DFT results

[RPBE//rev-vdW-DF2] C2H5 on Si-terminated RhSi(011) in the MnP structure, indexed with b < a < c (remark: the same calculation in rev-vdW-DF2 missed its lab check): formation energy with CH4(g) and H2(g) as reference states = 1.04 eV
[RPBE//rev-vdW-DF2] CN adsorbed on Ru(0001) with a precoverage of 7.9 CH nm⁻², 1.02 nm² surface supercell (remark: the same calculation in rev-vdW-DF2 missed its lab check on clean surfaces; the layer has a lower arrangement that the search missed): ΔE_f (vs. CH4(g), NH3(g), H2(g)) = 2.63 eV, ΔE_ads relative to the clean surface (positive = weaker adsorption) = 0.33 eV
[rev-vdW-DF2] adsorbed Rh(CO) on Rh(211) (remark: this method missed its lab check): ΔE_f [Rh(s), CH4(g), H2O(g), H2(g) reference] = 1.02 eV
[HSE06 (relaxed in HSE06)] molecular H2 at an interstitial site in a-In-Ga-O (In:Ga atomic ratio 2:1), average over void-adjacent sites, E_F = E_C, referenced to gas-phase H2 (remark: a learned potential made the glass; not checked against measurements): E_form (molecular H2, charge 0) = 0.39 eV
[r²SCAN+rVV10//rev-vdW-DF2] BBB adsorbed on Al-terminated θ-CuAl2(001) (remark: the same calculation in rev-vdW-DF2 missed its lab check): formation energy with BH3(g) and H2(g) as reference states = -1.37 eV
[RPBE on r²SCAN geometries] ZrN (space group Fm-3m, cubic), neutral nitrogen vacancy (V_{N}) (remark: not checked against measurements): formation energy with the chemical potential set by N2 = 2.63 eV
[HSE06] interstitial O2 molecule in amorphous In-Ga-Zn oxide (In:Ga:Zn = 10:1:1), at a site beside a void where it rests at charge 0 as a triplet O2 molecule, with O bonded to In at 2.54 Å, and O bonded to Zn at 2.39 Å, Fermi level at the conduction band minimum, against O2 gas (remark: a learned potential made the glass; not checked against measurements, and a related check on crystals missed; without dispersion; one site in one model): formation energy of the defect in the 0 charge state = 1.40 eV, formation energy of the defect in the -1 charge state = 0.68 eV, formation energy of the defect in the -2 charge state = 0.55 eV
[HSE06] V_O near the a-HfO2/a-Al2O3 interface, 5.2 Å from interface 2 on the amorphous HfO2 side, bonded to 4 Hf atoms, E_F at the valence-band top of amorphous HfO2, relative to molecular O2 (remark: one site in one model; not checked against measurements): formation energy, charge state +1 = 2.66 eV, formation energy, charge state 0 = 6.41 eV, formation energy, charge state -1 = 11.29 eV, formation energy, charge state -2 = 16.47 eV
[RPBE//rev-vdW-DF2] Al(CH3)2Cl2 adsorbed on the Al-terminated RuAl(100) surface (remark: the same calculation in rev-vdW-DF2 missed its lab check): ΔE_f [Al(s), CH4(g), HCl(g), H2(g) reference] = -1.95 eV
[rev-vdW-DF2] CCCCC adsorbed on Ru/Si-terminated CsCl-type RuSi(110) (remark: this method missed its lab check): formation energy with CH4(g) and H2(g) as reference states = 10.22 eV
[DD-PBE0] N on O's site in amorphous In-Ga-Zn oxide (In:Ga:Zn = 4:2:3), at an O site originally bonded to Zn at 2.08 Å, In at 2.11 Å, In at 2.18 Å, In at 2.21 Å, Fermi level at the conduction band minimum, against ½N2 and ½O2 (remark: a learned potential made the glass; not checked against measurements, and a related check on crystals missed; one site in one model): formation energy of the defect in the +1 charge state = 6.20 eV, formation energy of the defect in the -1 charge state = 3.96 eV
[HSE06] substitutional Cl at the O site in a-InGaZnO with In:Ga:Zn = 1:3:6, parent site O, CN = 3: Ga 1.82 Å, Zn 1.87 Å, Zn 1.94 Å, Fermi level: CBM, references: ½Cl2, ½O2 (remark: a learned potential made the glass; not checked against measurements; one site in one model; the ion has left its site, so it's more like an interstitial near a neutral vacancy): formation energy of the defect in the -1 charge state = 2.34 eV